First-principles data

formula	symmetry	case	method	remark	result
cubic TiNb2	Fd-3m, #227	-	SevenNet-l3i5 (machine-learned potential)	-	enthalpy of formation 0.24 eV atom⁻¹
trigonal SrSnF6	P312, #149	applied [11-20]–[1-100] shear of +3.6%	r2SCAN meta-GGA	-	average nearest-neighbour interatomic distance 2.028 Å; min. Sn–1NN distance 1.972 Å; distance from tin to the furthest atom in its first coordination sphere 1.974 Å
ZnSiN2	I-42d	+1% biaxial strain in the (110) plane	HSE06 hybrid DFT	-	calculated bandgap energy 4.59 eV
trigonal TiSn2S6	P-31m, #162	-	r2SCAN+D3(BJ)	-	enthalpy of formation -0.85 eV atom⁻¹
monoclinic BaSr2CdTe4	P2/m, #10	-	r2SCAN meta-GGA	-	mean distance between the cadmium site and the 6 closest atoms 3.238 Å
orthorhombic AuMg3Zn2	Amm2, #38	-	HSEsol	-	average DOS within approximately ±0.4 eV of the Fermi level 0.205 states/eV per atom
rhombohedral Pb3ZnSe2Te2	R-3m, #166	-	GFN1-xTB (tight binding)	without LO-TO splitting	maximum zone-center phonon frequency (no LO-TO splitting) 171 cm⁻¹
tetragonal Co2PdPt5	I4/mmm, #139	-	PBEsol+SOC	-	total magnetic moment per atom 0.71 μ_B/atom
AuLiCuPSe4	I-4	-	SCAN0	-	V/N 21.7 Å3/atom
tetragonal TiWAl	I4mm, #107	-	SOGGA	-	ρλ figure of merit for basal-plane transport 8.941 10⁻¹⁶ Ω m²; product of resistivity and electron mean free path along the c direction 24.82 10⁻¹⁶ Ω m²
trigonal PbSiTe3	P-31m, #162	-	r2SCAN+rVV10+SOC	-	V/N 32.3 Å3/atom
orthorhombic Ga4NAs3	Pmm2, #25	-	DFT-LDA	-	V/N 19.0 Å3/atom
tetragonal WMoN	P4/nmm, #129	in the unit cell of VMoN	PBEsol+DMFT	-	calculated bandgap energy 0.00 eV
InSBr	P3m1	-	HSE06+BSE	-	refractive index at λ = 589 nm from the Bethe–Salpeter equation 2.541
VZn3	Pm-3m	-	GGA-PBEsol	-	elastic tensor component C44 98.89 GPa; Poisson's ratio ν_H in the Hill approximation 0.265; polycrystalline longitudinal elastic wave velocity v_l 5.530 km/s; v_t (polycrystal) 3.128 km/s; Debye temperature from elastic constants 436.6 K
LuNi4Au	F-43m	-	DFT-LDA	-	calculated bandgap energy 0.00 eV